Computed values

aqueous [Co(H2PO4)(H2O)5]⁺ (octahedral, quartet, ligand bound by 1 phosphoryl O, protonated at phosphoryl O ×2; ligand, in any protonation state: phosphate) was studied in B3LYP-D4/C-PCM with no outer waters, where its bond length from Co to the ligand's phosphoryl O equals 2.074 Å, its shortest cobalt–water bond length equals 2.119 Å and its longest Co–water bond distance equals 2.150 Å.